Calculated properties

triclinic C8H7BrO2Ru [P-1, triclinic] by HSEsol -> calculated band gap 3.71 eV
orthorhombic Br2CrF [Immm, orthorhombic] by GW (G0W0 from HSE06) -> calculated band gap 3.77 eV
ScInAl2N4 [C2/m] by HSE06 -> calculated band gap 3.20 eV
monoclinic Al4CoNb2 [Cm, monoclinic], ferromagnetic (010) planes stacked antiferromagnetically by HSE06 -> calculated band gap 0.00 eV